Calculated properties

Calculations on the neutral V_Ga defect (site 3 of 3) in AlGa6As7 (Imm2, #44) (28-atom cell, from the pure elements) with DFT-PBEsol yield a defect formation enthalpy ΔHf of 3.26 eV.
With DFT-HSE06, we obtain for the neutral Al_P defect (next to 1 Al and 3 In) in Al5In2P3Sb4 (Cm, #8) (42-atom cell, from the pure elements) (remark: doubtful: it includes the strain energy of another functional's geometry) a defect formation enthalpy ΔHf of 2.98 eV.